{"formula": "BiSbSTe2", "case": "sheet, bilayer, parallel stacking, Te over S", "xc": "PBE+D3", "remark": "doubtful", "ionization potential [eV]": 4.93}